We ran PET-OMat-S (machine-learned potential) on AuCo₅Sn₆ (space group P3̄m1, No. 164) and found that its shear modulus (Hill average) is 37.35 GPa, its Young's modulus (Hill average) is 99.49 GPa, its elastic constant C11 is 121.1 GPa, its elastic constant C12 is 64.63 GPa, its elastic constant C13 is 97.38 GPa and its elastic constant C33 is 179.2 GPa.
When YSc₄GaN₆ (space group P3m1, No. 156) (in the YSc₄InN₆ lattice) is calculated with TPSSh, the calculated smallest direct gap is 1.902 eV.
When Pd4Co4Si3Ge (space group I4mm) is calculated with HSE06 hybrid DFT (remark: doubtful: a missing or small moment may come from starting with too little spin, or none), the volume is 12.6 Å³ per atom.
We ran DFT (PBEsol) on BaAg₂Pd (space group Cmcm, No. 63) and found that its density of states within about 0.2 eV of the Fermi level is 0.379 states/eV per atom.